Computed values

* orthorhombic MgZn3O4 (space group Pmc21), P at the O position (site 3 of 4), 1 in every 16 substituted: r2SCAN unit-cell edge length a 3.258 Å, lattice parameter b 11.47 Å, c 5.249 Å, mean dopant-site bond length (CN = 4) 2.286 Å, ΔV/V (per-atom volumes) 3.821 %
* InP, Li at the In position, 1 in every 16 substituted: r2SCAN unit-cell edge length a 5.881 Å, mean dopant-site bond length (CN = 4) 2.450 Å, ΔV/V (per-atom volumes) -1.145 %